| Crystal | Space group | Method | Result |
|---|---|---|---|
| ZnGaAlSe4 | I-4 | DD-r2SCANH with spin-orbit coupling | excess of the least direct gap over the band gap by DD-r2SCANH 0.00 eV |
| tetragonal PtNi₂Ta | I4/mmm, tetragonal | DFT (r2SCAN) | volume 13.3 Å³ per atom |
| hexagonal Pd₉SrSi₂P₃ | P6₃/mmc, hexagonal | DFT (r2SCAN) | volume 16.9 Å³ per atom |
| hexagonal Be₅Hf | P6/mmm, hexagonal | DFT (r2SCAN) | phonon-limited resistivity at 300 K along the best direction in r2SCAN 26.64 μΩ cm |